DFT results

Formula & Symmetry & Functional & Result \\
\hline
Br6Fr2Tc & #225 & r2SCAN+rVV10 & cell volume per atom 34.6 Å3/atom \\
NH4ScAs2O7 & P21/c & r2SCAN & electron occupation of the 4s subshell per arsenic atom 0.5; centre of gravity of the occupied As 4s states with respect to the top of the valence band -8.29 eV; electron occupation of the 4p subshell per arsenic atom 1.2; centre of gravity of the occupied As 4p states with respect to the top of the valence band -4.42 eV; electron occupation of the 2p subshell per oxygen atom 5.0; centre of gravity of the occupied O 2p states with respect to the top of the valence band -2.07 eV \\